Calculated properties

MgCd2STe2 (I-4m2, tetragonal) by PBEsol -> electron band mass 0.12 m₀
Ga2InBAs2P2 (Cm, monoclinic) by PBEsol (remark: doubtful: the gap is so narrow that the bands may be inverted) -> electron band mass 0.10 m₀